When the (0001) face of PrIrCl in P-3m1, trigonal is calculated with r2SCAN+rVV10, the specific surface energy is 0.11 J m⁻².
We ran r2SCAN meta-GGA on the (101) face of TiCuSi in Pnma, orthorhombic and found that its specific surface energy is 2.14 J m⁻².
We ran r2SCAN+rVV10 on the (111) face of InSn3Te4 in P4/mmm, tetragonal and found that its specific surface energy is 0.37 J m⁻².
When the (116) face of MgSnBi2 in I-42d, tetragonal is calculated with r2SCAN+rVV10, the specific surface energy is 0.50 J m⁻².
We ran r2SCAN meta-GGA on the (10-1) face of Gd8Al7SiO24 in P-1, triclinic and found that its specific surface energy is 1.59 J m⁻².
When the (110) face of Rb2KGdI6 in C2, monoclinic is calculated with r2SCAN+rVV10, the specific surface energy is 0.17 J m⁻².
We ran r2SCAN meta-GGA on the (110) surface of La3Cu2 in I4/mmm and found that its specific surface energy is 0.86 J m⁻².
We ran r2SCAN+rVV10 on the (011) face of CsTmCdSe3 in Cmcm, orthorhombic and found that its specific surface energy is 0.50 J m⁻².
When the (114) surface of Nb5Si2As in I4/mcm is calculated with r2SCAN+rVV10, the specific surface energy is 2.51 J m⁻².
We ran r2SCAN meta-GGA on the (011) face of V20PdSi4C7 in Cmm2, orthorhombic and found that its specific surface energy is 2.51 J m⁻².
We ran r2SCAN meta-GGA on the (20-1) face of Ti5Ta2Nb5 in C2/m, monoclinic and found that its specific surface energy is 2.24 J m⁻².
When the (110) surface of Ag2ZnGeTe4 in I-4 is calculated with r2SCAN+rVV10, the specific surface energy is 0.56 J m⁻².
When the (110) face of pyrochlore Bi2Ir2O7 is calculated with r2SCAN+rVV10, the specific surface energy is 1.56 J m⁻².
When the (001) face of Ta3W in Immm, orthorhombic is calculated with r2SCAN meta-GGA, the specific surface energy is 2.89 J m⁻².
When the (100) face of SmLuO3 in Pnma, orthorhombic is calculated with r2SCAN meta-GGA, the specific surface energy is 1.30 J m⁻².
When the (110) face of tetragonal tungsten bronze Ba3Nb5O15 is calculated with r2SCAN meta-GGA, the specific surface energy is 1.02 J m⁻².